Calculations on gaseous PdH (name: palladium monohydride) with ωB97M-V//ωB97X-D3(BJ) yield a Pd 4d contribution to the hole orbital after ionisation without geometry relaxation of 38 %, a H 1s contribution to the hole orbital after ionisation without geometry relaxation of 35 %, a Pd 5s contribution to the hole orbital after ionisation without geometry relaxation of 16 %, a fraction of the vertically ionized orbital outside the occupied free-atom shells of 11 % and a √⟨r²⟩ of the orbital emptied upon vertical ionization of 1.5 Å. With ωB97M-V//ωB97X-D3(BJ), we obtain for gaseous Pd(PMe3) (name: (trimethylphosphine)palladium) a Pd 4d contribution to the hole orbital after ionisation without geometry relaxation of 55 %, a P 3p contribution to the hole orbital after ionisation without geometry relaxation of 23 %, a Pd 5s contribution to the hole orbital after ionisation without geometry relaxation of 9 %, a fraction of the vertically ionized orbital outside the occupied free-atom shells of 6 % and a √⟨r²⟩ of the orbital emptied upon vertical ionization of 1.6 Å. Calculations on gaseous Pd(allyl)F (name: (allyl)fluoropalladium) with ωB97M-V//ωB97X-D3(BJ) yield a Pd 4d contribution to the hole orbital after ionisation without geometry relaxation of 60 %, a F 2p contribution to the hole orbital after ionisation without geometry relaxation of 23 %, a C 2p contribution to the hole orbital after ionisation without geometry relaxation of 10 %, a fraction of the vertically ionized orbital outside the occupied free-atom shells of 5 % and a √⟨r²⟩ of the orbital emptied upon vertical ionization of 1.4 Å.